| Formula | Space group | Functional | Result |
|---|---|---|---|
| trigonal OsCuAl3 | P3m1, trigonal | r2SCAN | mean atomic volume 15.4 Å³ per atom |
| orthorhombic Na2NiF4 | Cmmm, orthorhombic | r2SCAN+rVV10 | ρ 3.27 g cm⁻³; E_hull (compound itself excluded from the hull) 33 meV per atom; atomisation energy per atom 4.21 eV/atom |
| orthorhombic RaSrTh2O6 | Pmc2_1, orthorhombic | r2SCAN | mean atomic volume 17.9 Å³ per atom |
| cubic potassium hexabromoplatinate | Fm-3m, cubic | r2SCAN+rVV10 | net magnetic moment μ 0.00 μB/atom |